First-principles data

With r2SCAN, we obtain for monoclinic calcium cerium zirconium phosphide (Ca$_2$CeZrP$_4$) [No. 10] a m$_h$* (∥ b) of 0.45 mₑ, a hole mass along the a-axis of 0.66 mₑ and a m$_h$* (⊥ ab plane) of 1.0 mₑ.